Relaxed structures from a DFT study of these cases:
- H2 adsorbed on a full inhibitor layer of acetic acid (bound by AcOH + OH* → C2H3O2* + H2O; 3.8 per nm²) on a disordered RuO2 layer on Ru(0001), with 3.8 OH per nm² (a model of ruthenium's native oxide)
- the reaction C2H3O2* + H2 → AcOH + H* at a full inhibitor layer of acetic acid (bound by AcOH + OH* → C2H3O2* + H2O; 3.8 per nm²) on a disordered RuO2 layer on Ru(0001), with 3.8 OH per nm² (a model of ruthenium's native oxide)

They can include metastable forms and reference structures, such as a clean host or a free molecule. Learned potentials proposed many of the starting structures, and made any amorphous part.

A slab (C12H18O41Ru91, net moment 1.7 μB), relaxed in r2SCAN+rVV10 with the first 25 atoms held:
162
Lattice="13.485 0 0 -6.7425 11.6784 0 0 0 27.5" pbc="T T F"
Ru 1.348 0.779 6
Ru 4.045 0.779 6
Ru 6.742 0.779 6
Ru 9.439 0.779 6
Ru 12.136 0.779 6
Ru 0 3.114 6
Ru 2.697 3.114 6
Ru 5.394 3.114 6
Ru 8.091 3.114 6
Ru 10.788 3.114 6
Ru -1.349 5.45 6
Ru 1.348 5.45 6
Ru 4.045 5.45 6
Ru 6.742 5.45 6
Ru 9.439 5.45 6
Ru -2.697 7.786 6
Ru 0 7.786 6
Ru 2.697 7.786 6
Ru 5.394 7.786 6
Ru 8.091 7.786 6
Ru -4.046 10.121 6
Ru -1.349 10.121 6
Ru 1.348 10.121 6
Ru 4.045 10.121 6
Ru 6.742 10.121 6
Ru 5.381 1.564 8.033
Ru -1.356 3.898 8.049
Ru 1.355 3.894 8.027
Ru 6.747 3.859 8.035
Ru 9.421 3.873 8.016
Ru -2.667 6.239 8.018
Ru -0.015 6.242 8.034
Ru 2.724 6.236 8.043
Ru 5.385 6.238 8.038
Ru 8.092 6.267 8.014
Ru -4.045 8.542 8.031
Ru 6.739 8.548 8.025
Ru 1.353 8.57 8.039
Ru -5.377 10.913 8.033
Ru -2.696 10.899 8.048
Ru 0.01 1.54 8.059
Ru 8.101 1.549 8.084
Ru 10.773 1.539 8.072
Ru 2.687 1.556 8.091
Ru 4.056 3.892 8.067
Ru -1.342 8.579 8.076
Ru 4.08 8.585 8.083
Ru -0.022 10.878 8.071
Ru 2.701 10.887 8.098
Ru 5.382 10.917 8.05
Ru 6.785 5.421 9.997
Ru 9.456 5.449 9.986
Ru 1.347 5.521 10.028
Ru 6.787 10.229 10.032
Ru 6.685 0.749 10.11
Ru 5.45 3.068 10.144
Ru 10.741 3.1 10.053
Ru -0.026 3.185 10.056
Ru 4.095 5.454 10.133
Ru -2.698 7.774 10.114
Ru 0.006 7.784 10.131
Ru 2.773 7.772 10.112
Ru -4.045 10.108 10.065
Ru 1.308 0.809 10.207
Ru 4.056 0.865 10.183
Ru 9.425 0.861 10.227
Ru 12.163 0.867 10.184
Ru 8.084 3.016 10.186
Ru 2.644 3.151 10.166
Ru -1.306 5.446 10.174
Ru 5.425 7.69 10.208
Ru 8.165 7.812 10.166
Ru 1.234 10.022 10.162
Ru -1.364 10.097 10.241
Ru 4.22 10.058 10.25
O 2.607 10.746 11.365
O -0.67 4.159 11.763
O 8.967 2.107 11.938
O 6.935 5.119 11.897
O 9.595 5.09 11.859
O 1.234 5.943 12.008
O -2.436 10.115 12.04
O 6.612 0.661 12.062
O 4.074 1.244 12.131
O 2.214 3.351 12.076
O 3.023 7.834 12.101
O 1.248 1.035 12.198
O 11.977 1.233 12.159
O 5.584 7.42 12.221
O 8.415 7.706 12.227
O 4.995 10.018 12.155
Ru -3.959 11.486 12.244
O 4.096 5.233 12.276
Ru 6.725 8.954 12.285
Ru 6.463 11.422 12.256
Ru 4.094 3.179 12.441
Ru 1.778 9.263 12.641
Ru 7.008 2.535 12.655
Ru -2.135 5.424 12.697
Ru -0.195 7.366 12.667
Ru -2.928 8.124 12.661
O -5.461 10.321 12.72
Ru -0.585 10.516 12.823
Ru 0.792 4.33 13.11
Ru 8.269 5.829 13.111
Ru 5.786 5.783 13.268
Ru 2.7 6.346 13.257
O 5.653 3.639 13.469
O -1.285 8.66 13.544
O 11.049 3.744 13.708
O 8.193 3.914 13.656
O -3.372 6.528 13.731
O -0.503 5.718 13.765
O 1.329 7.732 13.814
O 0.965 10.409 13.83
Ru 11.927 2.015 14.03
Ru 9.53 2.523 13.953
O 0.141 2.803 13.981
O 10.38 0.895 14.334
O 7.728 1.535 14.338
O -3.665 11.361 14.285
O 6.172 11.671 14.324
O 3.422 2.888 14.517
O 4.301 6.549 14.532
O 7.164 6.474 14.465
O 6.191 9.438 14.5
O -1.418 11.432 14.482
O 2.151 4.743 14.68
C -2.594 11.503 14.938
C 5.941 10.563 14.972
C 2.892 3.787 15.181
C 7.241 1.564 15.61
C 4.277 7.296 15.658
O 3.408 8.116 15.828
O 9.671 3.062 15.909
O 6.359 2.306 15.957
O 11.856 2.543 16.021
H 8.934 0.387 16.212
H 4.339 10.309 16.307
C 5.363 10.691 16.344
H 0.64 11.254 16.262
C 4.016 0.082 16.41
H 6.251 7.54 16.362
C 7.886 0.522 16.473
C 10.786 3.006 16.509
H 5.626 5.928 16.634
C 5.358 6.984 16.647
H 12.111 0.048 16.674
H 2.986 0.323 16.661
H 4.69 0.893 16.686
C 3.037 3.804 16.667
H -2.415 10.86 16.946
H 3.963 3.312 16.956
H 2.987 4.827 17.036
H 5.92 10.057 17.033
H 2.187 3.259 17.09
H 7.758 0.785 17.521
H 5.026 7.297 17.635
H -2.41 4.61 17.836
C 10.832 3.546 17.904
H 9.861 3.446 18.381
H 11.611 3.052 18.478

A slab (C12H20O41Ru91, net moment 2.4 μB), relaxed in r2SCAN+rVV10 with the first 25 atoms held:
164
Lattice="13.485 0 0 -6.7425 11.6784 0 0 0 27.5" pbc="T T F"
Ru 1.348 0.779 6
Ru 4.045 0.779 6
Ru 6.742 0.779 6
Ru 9.439 0.779 6
Ru 12.136 0.779 6
Ru 0 3.114 6
Ru 2.697 3.114 6
Ru 5.394 3.114 6
Ru 8.091 3.114 6
Ru 10.788 3.114 6
Ru -1.349 5.45 6
Ru 1.348 5.45 6
Ru 4.045 5.45 6
Ru 6.742 5.45 6
Ru 9.439 5.45 6
Ru -2.697 7.786 6
Ru 0 7.786 6
Ru 2.697 7.786 6
Ru 5.394 7.786 6
Ru 8.091 7.786 6
Ru -4.046 10.121 6
Ru -1.349 10.121 6
Ru 1.348 10.121 6
Ru 4.045 10.121 6
Ru 6.742 10.121 6
Ru 5.38 1.562 8.034
Ru 1.355 3.893 8.026
Ru 6.746 3.859 8.034
Ru 9.421 3.873 8.016
Ru -2.668 6.238 8.017
Ru -0.016 6.24 8.03
Ru 2.724 6.237 8.043
Ru 5.385 6.238 8.036
Ru 8.092 6.266 8.013
Ru -4.046 8.542 8.03
Ru 6.739 8.549 8.025
Ru 1.353 8.572 8.044
Ru -5.377 10.914 8.034
Ru -2.697 10.898 8.048
Ru 5.382 10.918 8.05
Ru 0.009 1.541 8.061
Ru 8.1 1.55 8.081
Ru 10.774 1.54 8.073
Ru 2.687 1.557 8.091
Ru -1.357 3.898 8.051
Ru 4.054 3.891 8.066
Ru -1.345 8.58 8.073
Ru 4.079 8.588 8.082
Ru -0.017 10.873 8.079
Ru 2.7 10.886 8.097
Ru 6.784 5.42 9.995
Ru 9.458 5.448 9.986
Ru 1.344 5.518 10.024
Ru 6.787 10.23 10.032
Ru 6.687 0.747 10.11
Ru 5.449 3.068 10.143
Ru 10.739 3.1 10.055
Ru -0.027 3.187 10.058
Ru 4.097 5.452 10.13
Ru -2.701 7.773 10.11
Ru 0.002 7.78 10.125
Ru 2.772 7.765 10.111
Ru -4.044 10.106 10.066
Ru 1.308 0.814 10.208
Ru 4.057 0.865 10.183
Ru 9.424 0.864 10.223
Ru 12.162 0.865 10.185
Ru 8.082 3.017 10.185
Ru 2.642 3.153 10.168
Ru -1.306 5.448 10.17
Ru 5.423 7.69 10.205
Ru 8.165 7.811 10.163
Ru 1.233 10.014 10.183
Ru -1.364 10.099 10.241
Ru 4.218 10.06 10.248
O 2.609 10.764 11.358
O -0.641 4.194 11.771
O 8.976 2.107 11.936
O 6.939 5.116 11.894
O 9.61 5.097 11.861
O 1.215 5.961 12.002
O -2.458 10.1 12.03
O 6.618 0.662 12.058
O 4.075 1.242 12.13
O 2.215 3.358 12.079
O 2.995 7.785 12.079
O 1.25 1.04 12.201
O 11.986 1.237 12.162
O 5.584 7.422 12.218
O 8.421 7.703 12.222
O 5.008 10.018 12.152
Ru -3.962 11.487 12.241
O 4.09 5.227 12.268
Ru 6.737 8.95 12.282
Ru 6.471 11.426 12.262
Ru 4.091 3.18 12.435
Ru 7.013 2.53 12.652
Ru -2.119 5.444 12.704
Ru -0.195 7.409 12.669
Ru -2.931 8.116 12.662
Ru 1.825 9.305 12.735
O -5.455 10.32 12.722
Ru -0.602 10.502 12.815
Ru 0.815 4.375 13.127
Ru 8.272 5.827 13.109
Ru 5.782 5.779 13.257
Ru 2.671 6.326 13.255
O 5.654 3.632 13.46
H 3.603 9.743 13.517
O 8.197 3.913 13.649
O -1.298 8.676 13.561
O 11.054 3.744 13.679
O -3.374 6.527 13.741
O -0.498 5.753 13.779
O 1.319 7.746 13.838
Ru 9.539 2.528 13.949
O 0.896 10.435 13.869
Ru 11.942 2.032 14.023
O 0.148 2.841 13.967
H 3.176 9.474 14.128
O 10.401 0.905 14.342
O 7.74 1.538 14.343
O -3.681 11.364 14.284
O 6.194 11.675 14.337
O 3.416 2.885 14.518
O 7.16 6.479 14.453
O 4.287 6.553 14.512
O 6.199 9.442 14.516
O -1.435 11.459 14.455
O 2.151 4.744 14.715
C -2.605 11.519 14.926
C 5.983 10.572 14.994
C 2.905 3.784 15.194
C 7.252 1.578 15.612
C 4.271 7.221 15.684
O 9.685 3.082 15.902
O 3.403 8.029 15.919
O 6.372 2.325 15.954
O 11.872 2.572 16.012
H 8.94 0.396 16.222
H 0.638 11.276 16.29
C 4.02 0.105 16.398
H 6.239 7.465 16.397
C 5.477 10.7 16.396
C 7.894 0.543 16.486
C 10.802 3.036 16.499
H 4.543 10.139 16.48
H 5.662 5.819 16.552
C 5.363 6.862 16.643
H 12.069 0.064 16.664
H 2.986 0.306 16.665
H 4.663 0.947 16.654
C 3.089 3.8 16.677
H 4.063 3.383 16.929
H -2.362 10.904 16.936
H 2.308 3.172 17.115
H 2.964 4.809 17.065
H 6.197 10.234 17.071
H 7.774 0.82 17.531
H 5.029 7.095 17.652
H -2.308 4.63 17.817
C 10.854 3.589 17.889
H 9.868 3.561 18.346
H 11.584 3.047 18.485

A slab (C12H20O41Ru91, net moment 2.4 μB), relaxed in r2SCAN+rVV10 with the first 25 atoms held:
164
Lattice="13.485 0 0 -6.7425 11.6784 0 0 0 27.5" pbc="T T F"
Ru 1.348 0.779 6
Ru 4.045 0.779 6
Ru 6.742 0.779 6
Ru 9.439 0.779 6
Ru 12.136 0.779 6
Ru 0 3.114 6
Ru 2.697 3.114 6
Ru 5.394 3.114 6
Ru 8.091 3.114 6
Ru 10.788 3.114 6
Ru -1.349 5.45 6
Ru 1.348 5.45 6
Ru 4.045 5.45 6
Ru 6.742 5.45 6
Ru 9.439 5.45 6
Ru -2.697 7.786 6
Ru 0 7.786 6
Ru 2.697 7.786 6
Ru 5.394 7.786 6
Ru 8.091 7.786 6
Ru -4.046 10.121 6
Ru -1.349 10.121 6
Ru 1.348 10.121 6
Ru 4.045 10.121 6
Ru 6.742 10.121 6
Ru 5.38 1.563 8.033
Ru 1.355 3.893 8.026
Ru 6.746 3.86 8.035
Ru 9.421 3.874 8.017
Ru -2.668 6.238 8.018
Ru -0.016 6.242 8.032
Ru 2.724 6.238 8.043
Ru 5.385 6.238 8.037
Ru 8.092 6.267 8.014
Ru -4.045 8.543 8.031
Ru 6.739 8.548 8.025
Ru 1.353 8.571 8.04
Ru -5.377 10.914 8.033
Ru -2.697 10.899 8.048
Ru 0.01 1.539 8.061
Ru 8.102 1.549 8.082
Ru 10.773 1.539 8.072
Ru 2.686 1.556 8.091
Ru -1.357 3.898 8.05
Ru 4.054 3.892 8.067
Ru -1.342 8.58 8.075
Ru 4.079 8.586 8.082
Ru -0.021 10.877 8.071
Ru 2.701 10.887 8.098
Ru 5.381 10.918 8.05
Ru 6.784 5.421 9.997
Ru 9.457 5.449 9.987
Ru 1.345 5.519 10.025
Ru 6.786 10.229 10.031
Ru 6.687 0.749 10.108
Ru 5.447 3.069 10.143
Ru 10.739 3.099 10.054
Ru -0.026 3.187 10.057
Ru 4.094 5.454 10.132
Ru -2.698 7.775 10.113
Ru 0.002 7.783 10.131
Ru 2.774 7.772 10.114
Ru -4.045 10.109 10.066
Ru 1.309 0.808 10.214
Ru 4.056 0.863 10.183
Ru 9.426 0.861 10.227
Ru 12.162 0.867 10.184
Ru 8.083 3.016 10.185
Ru 2.643 3.152 10.166
Ru -1.306 5.445 10.17
Ru 5.425 7.69 10.207
Ru 8.164 7.813 10.165
Ru 1.234 10.021 10.164
Ru -1.364 10.097 10.24
Ru 4.22 10.058 10.25
O 2.608 10.744 11.365
O -0.638 4.184 11.769
O 8.971 2.111 11.935
O 6.935 5.121 11.898
O 9.603 5.098 11.862
O 1.221 5.953 12.004
O -2.434 10.117 12.04
O 6.618 0.665 12.058
O 4.082 1.239 12.13
O 2.224 3.35 12.078
O 3.015 7.803 12.103
O 1.252 1.039 12.204
O 11.977 1.235 12.158
O 5.585 7.424 12.219
O 8.419 7.71 12.225
O 4.997 10.02 12.156
O 4.094 5.226 12.274
Ru 6.727 8.958 12.286
Ru 6.467 11.426 12.257
Ru -3.956 11.487 12.251
Ru 4.099 3.175 12.434
Ru 1.789 9.254 12.645
Ru 7.011 2.537 12.656
Ru -2.124 5.438 12.698
Ru -0.201 7.379 12.672
Ru -2.924 8.129 12.662
O -5.46 10.324 12.725
Ru -0.575 10.517 12.817
Ru 0.823 4.362 13.126
Ru 8.269 5.835 13.111
Ru 5.782 5.786 13.263
Ru 2.679 6.325 13.265
O 5.648 3.634 13.472
O -1.285 8.671 13.552
O 11.049 3.747 13.681
O 8.19 3.92 13.652
O -3.37 6.534 13.733
O -0.499 5.734 13.777
O 1.319 7.734 13.823
O 0.976 10.416 13.818
Ru 9.531 2.533 13.949
Ru 11.931 2.029 14.022
O 0.14 2.832 13.955
O 12.916 0.015 14.32
O 10.388 0.911 14.341
O 7.734 1.539 14.339
O -3.653 11.353 14.299
O 3.395 2.864 14.527
O 7.16 6.484 14.46
O 4.285 6.558 14.519
O 6.193 9.465 14.514
O -1.404 11.438 14.463
O 2.155 4.737 14.708
C -2.573 11.48 14.941
C 5.948 10.592 14.981
C 2.952 3.809 15.188
C 7.248 1.567 15.61
C 4.272 7.363 15.608
O 3.416 8.203 15.736
O 9.671 3.09 15.899
H 1.149 1.364 15.989
O 6.368 2.31 15.959
O 11.858 2.58 16.007
H 8.951 0.414 16.229
H 0.677 11.248 16.232
H 6.234 7.644 16.322
C 4.074 0.026 16.42
H 4.409 10.258 16.374
C 5.392 10.733 16.361
C 7.895 0.524 16.471
C 10.79 3.046 16.495
H 12.061 0.1 16.647
H 4.564 0.974 16.649
C 3.284 3.93 16.639
H 5.626 6.03 16.627
C 5.346 7.082 16.613
H 3.038 0.039 16.742
H 0.952 1.423 16.704
H 4.314 3.614 16.796
H -2.117 10.914 16.931
H 3.105 4.942 16.995
H 6.029 10.187 17.059
H 2.628 3.249 17.188
H 7.741 0.766 17.52
H 5.003 7.416 17.591
H -2.378 4.661 17.8
C 10.842 3.604 17.881
H 9.868 3.529 18.358
H 11.61 3.102 18.464

A slab (C12H18O41Ru91, net moment 1.7 μB), relaxed in r2SCAN+rVV10 with the first 25 atoms held:
162
Lattice="13.485 0 0 -6.7425 11.6784 0 0 0 27.5" pbc="T T F"
Ru 1.348 0.779 6
Ru 4.045 0.779 6
Ru 6.742 0.779 6
Ru 9.439 0.779 6
Ru 12.136 0.779 6
Ru 0 3.114 6
Ru 2.697 3.114 6
Ru 5.394 3.114 6
Ru 8.091 3.114 6
Ru 10.788 3.114 6
Ru -1.349 5.45 6
Ru 1.348 5.45 6
Ru 4.045 5.45 6
Ru 6.742 5.45 6
Ru 9.439 5.45 6
Ru -2.697 7.786 6
Ru 0 7.786 6
Ru 2.697 7.786 6
Ru 5.394 7.786 6
Ru 8.091 7.786 6
Ru -4.046 10.121 6
Ru -1.349 10.121 6
Ru 1.348 10.121 6
Ru 4.045 10.121 6
Ru 6.742 10.121 6
Ru 5.381 1.564 8.033
Ru -1.356 3.899 8.049
Ru 1.355 3.894 8.026
Ru 6.747 3.86 8.035
Ru 9.421 3.873 8.017
Ru -2.667 6.239 8.018
Ru -0.015 6.242 8.034
Ru 2.724 6.236 8.043
Ru 5.385 6.238 8.038
Ru 8.092 6.267 8.014
Ru -4.045 8.542 8.031
Ru 6.739 8.548 8.025
Ru 1.352 8.571 8.039
Ru -5.377 10.913 8.033
Ru -2.696 10.899 8.048
Ru 0.01 1.54 8.06
Ru 8.101 1.549 8.083
Ru 10.773 1.539 8.072
Ru 2.687 1.556 8.091
Ru 4.055 3.892 8.067
Ru -1.342 8.579 8.076
Ru 4.079 8.585 8.083
Ru -0.022 10.878 8.071
Ru 2.701 10.887 8.098
Ru 5.382 10.917 8.05
Ru 6.785 5.421 9.997
Ru 9.456 5.449 9.986
Ru 1.347 5.521 10.027
Ru 6.786 10.229 10.032
Ru 6.685 0.749 10.11
Ru 5.45 3.069 10.144
Ru 10.741 3.1 10.053
Ru -0.027 3.185 10.056
Ru 4.095 5.454 10.133
Ru -2.698 7.774 10.114
Ru 0.006 7.784 10.13
Ru 2.772 7.772 10.111
Ru -4.045 10.109 10.065
Ru 1.309 0.809 10.209
Ru 4.055 0.865 10.183
Ru 9.425 0.861 10.227
Ru 12.163 0.866 10.184
Ru 8.084 3.016 10.186
Ru 2.643 3.151 10.165
Ru -1.306 5.446 10.175
Ru 5.425 7.69 10.208
Ru 8.165 7.812 10.166
Ru 1.234 10.022 10.162
Ru -1.364 10.096 10.241
Ru 4.22 10.059 10.25
O 2.607 10.746 11.366
O -0.669 4.16 11.764
O 8.967 2.108 11.938
O 6.935 5.119 11.898
O 9.596 5.09 11.86
O 1.233 5.944 12.007
O -2.435 10.116 12.04
O 6.612 0.662 12.062
O 4.075 1.245 12.131
O 2.216 3.352 12.076
O 3.023 7.834 12.101
O 1.25 1.037 12.199
O 11.978 1.234 12.159
O 5.585 7.421 12.222
O 8.416 7.707 12.227
O 4.997 10.019 12.154
Ru -3.958 11.487 12.245
O 4.096 5.234 12.275
Ru 6.726 8.955 12.286
Ru 6.465 11.424 12.256
Ru 4.095 3.18 12.441
Ru 1.778 9.264 12.642
Ru 7.007 2.537 12.654
Ru -2.134 5.426 12.697
Ru -0.195 7.368 12.666
Ru -2.927 8.125 12.661
O -5.46 10.322 12.721
Ru -0.584 10.517 12.823
Ru 0.794 4.334 13.111
Ru 8.269 5.829 13.111
Ru 5.786 5.784 13.267
Ru 2.698 6.346 13.257
O 5.652 3.64 13.47
O -1.285 8.661 13.545
O 11.05 3.747 13.711
O 8.194 3.915 13.657
O -3.372 6.529 13.732
O -0.502 5.72 13.765
O 1.328 7.733 13.815
O 0.964 10.408 13.831
Ru 11.929 2.018 14.03
Ru 9.532 2.524 13.954
O 0.143 2.806 13.982
O 10.382 0.897 14.334
O 7.729 1.536 14.336
O -3.665 11.362 14.286
O 6.173 11.674 14.324
O 3.421 2.887 14.517
O 7.164 6.475 14.465
O 4.3 6.551 14.531
O 6.193 9.441 14.502
O -1.417 11.433 14.482
O 2.152 4.744 14.682
C -2.593 11.503 14.939
C 5.944 10.567 14.973
C 2.895 3.788 15.181
C 7.242 1.564 15.607
C 4.277 7.304 15.653
O 3.411 8.128 15.818
O 9.673 3.063 15.911
O 6.36 2.306 15.955
O 11.858 2.544 16.021
H 8.935 0.388 16.211
H 4.347 10.313 16.314
C 5.37 10.696 16.346
H 0.642 11.253 16.257
C 4.019 0.082 16.411
H 6.25 7.546 16.361
C 7.886 0.522 16.47
C 10.789 3.007 16.51
H 5.619 5.936 16.637
C 5.354 6.992 16.646
H 12.12 0.054 16.676
H 2.986 0.301 16.667
H 4.676 0.909 16.68
C 3.045 3.806 16.667
H 3.984 3.334 16.95
H -2.388 10.871 16.948
H 2.975 4.827 17.039
H 5.931 10.063 17.034
H 2.212 3.239 17.092
H 7.757 0.783 17.519
H 5.021 7.309 17.632
H -2.355 4.596 17.842
C 10.836 3.546 17.905
H 9.855 3.489 18.368
H 11.584 3.017 18.491

A slab (C10H16O39Ru91, net moment 0.5 μB), relaxed in r2SCAN+rVV10 with the first 25 atoms held:
156
Lattice="13.485 0 0 -6.7425 11.6784 0 0 0 27.5" pbc="T T F"
Ru 1.348 0.779 6
Ru 4.045 0.779 6
Ru 6.742 0.779 6
Ru 9.439 0.779 6
Ru 12.136 0.779 6
Ru 0 3.114 6
Ru 2.697 3.114 6
Ru 5.394 3.114 6
Ru 8.091 3.114 6
Ru 10.788 3.114 6
Ru -1.349 5.45 6
Ru 1.348 5.45 6
Ru 4.045 5.45 6
Ru 6.742 5.45 6
Ru 9.439 5.45 6
Ru -2.697 7.786 6
Ru 0 7.786 6
Ru 2.697 7.786 6
Ru 5.394 7.786 6
Ru 8.091 7.786 6
Ru -4.046 10.121 6
Ru -1.349 10.121 6
Ru 1.348 10.121 6
Ru 4.045 10.121 6
Ru 6.742 10.121 6
Ru 5.379 1.565 8.028
Ru -1.356 3.906 8.049
Ru 1.356 3.892 8.027
Ru 6.746 3.86 8.037
Ru 9.422 3.874 8.017
Ru -2.662 6.246 8.026
Ru -0.016 6.247 8.036
Ru 2.723 6.234 8.043
Ru 5.388 6.236 8.039
Ru 8.093 6.266 8.016
Ru -4.046 8.54 8.032
Ru 6.742 8.548 8.027
Ru 1.355 8.569 8.032
Ru -5.388 10.916 8.02
Ru -2.692 10.901 8.043
Ru 0.004 1.545 8.062
Ru 8.108 1.55 8.075
Ru 10.777 1.54 8.071
Ru 2.691 1.562 8.094
Ru 4.054 3.887 8.068
Ru -1.345 8.583 8.098
Ru 4.079 8.581 8.083
Ru -0.034 10.87 8.064
Ru 2.704 10.889 8.096
Ru 5.383 10.913 8.054
Ru 6.787 5.419 10.001
Ru 1.345 5.508 10.028
Ru 9.455 5.453 9.988
Ru -4.06 10.132 10.035
Ru 6.788 10.231 10.042
Ru 6.689 0.742 10.083
Ru 5.453 3.062 10.149
Ru 10.748 3.104 10.054
Ru -0.027 3.185 10.052
Ru 4.097 5.443 10.128
Ru -2.703 7.773 10.137
Ru 0.02 7.788 10.144
Ru 2.782 7.766 10.125
Ru 1.229 10.03 10.14
Ru 1.312 0.803 10.177
Ru 4.056 0.851 10.189
Ru 9.429 0.86 10.224
Ru 12.161 0.852 10.19
Ru 8.083 3.01 10.181
Ru 2.647 3.149 10.175
Ru -1.315 5.46 10.203
Ru 5.426 7.682 10.205
Ru 8.168 7.803 10.178
Ru 4.224 10.043 10.249
Ru -1.369 10.093 10.293
O 2.616 10.738 11.327
O -0.711 4.089 11.761
O 6.94 5.106 11.907
O 9.575 5.106 11.865
O 6.642 0.638 12.018
O 8.932 2.093 11.955
O 1.257 5.837 12.015
O 2.204 3.304 12.09
O 3.04 7.755 12.119
O -2.382 10.182 12.14
O 1.239 1.014 12.172
O 4.052 1.205 12.155
O 11.935 1.185 12.171
O 5.587 7.413 12.217
O 8.387 7.684 12.223
O 4.992 10 12.159
Ru -3.964 11.454 12.22
O 4.114 5.195 12.276
Ru 6.733 8.939 12.305
Ru 6.452 11.402 12.273
Ru 4.091 3.158 12.469
Ru 6.968 2.541 12.592
Ru -0.164 7.258 12.603
Ru 1.781 9.159 12.569
Ru -2.16 5.393 12.708
Ru -2.906 8.193 12.77
O -5.442 10.33 12.767
Ru -0.486 10.528 12.836
Ru 0.735 4.24 13.106
Ru 8.267 5.825 13.128
Ru 5.79 5.774 13.275
Ru 2.714 6.264 13.272
O 5.644 3.634 13.496
O -1.192 8.625 13.502
O 10.973 3.671 13.69
O 8.158 3.889 13.671
O 1.151 10.433 13.731
O -0.52 5.647 13.761
O -3.354 6.521 13.765
O 1.328 7.668 13.781
H -3.845 8.967 13.792
Ru 11.842 1.944 14.047
Ru 9.454 2.49 13.985
O 0.061 2.729 14.001
O 6.114 11.633 14.346
O 10.275 0.844 14.373
O 7.512 1.545 14.374
O 3.406 2.811 14.497
O 4.302 6.505 14.55
O 7.154 6.458 14.485
O 6.166 9.401 14.509
O 5.846 0.076 14.638
O 2.144 4.68 14.676
C 5.865 10.516 14.974
C 6.88 0.642 15.054
C 2.657 3.567 15.132
C 4.243 7.218 15.697
O 9.599 3.011 15.948
O 3.331 7.983 15.893
O 11.786 2.491 16.036
H 4.181 10.266 16.202
H 8.526 0.117 16.253
C 5.208 10.623 16.31
C 7.463 0.325 16.392
H 1.154 2.956 16.449
H 6.229 7.496 16.363
C 10.722 2.958 16.535
C 2.219 3.198 16.51
H 5.621 5.885 16.67
C 5.344 6.939 16.672
H 5.211 11.65 16.666
H 0.218 11.147 16.83
H 2.775 2.34 16.877
H 7.378 1.2 17.039
H 5.707 9.96 17.016
H 2.324 4.057 17.172
H 5.023 7.26 17.661
H -2.415 4.561 17.847
C 10.791 3.508 17.925
H 9.82 3.445 18.41
H 11.555 2.992 18.5
